DFT (r2SCAN) gives IrPSe (Pbca) an electron effective mass m* of 0.58 m₀. r²SCAN+U predicts that Ni2Pd3O8 (C2/m) has an electron effective mass m* of 1.40 m₀.